crystal; symmetry; case; theory; remark; top optical phonon [cm-1]
ordered Mg0.2Cd0.8Se0.2Te0.8; No. 44; -; hybrid DFT (HSE06); without LO-TO splitting; 267
BeGaAlTe4; No. 82; ε_biax = +0.8% in the (001) plane; HISS+SOC; without LO-TO splitting; 456
SrRhZnAl2; No. 107; -; PET-OMat-S (machine-learned potential); without LO-TO splitting; 291
ordered Pt2Ge0.5Si0.5; No. 123; -; PET-OMat-S (machine-learned potential); without LO-TO splitting; 372
Pt2Mo-type VNi2; Immm; +3% uniaxial strain along [001]; HSE12s; without LO-TO splitting; 282
LaLiSTe; No. 166; -; SevenNet-0 (machine-learned potential); without LO-TO splitting; 276
ZrTi2S3Se3; No. 156; -; rVV10; without LO-TO splitting; 334
LaSc2NC2; No. 164; -; HISS; without LO-TO splitting; 594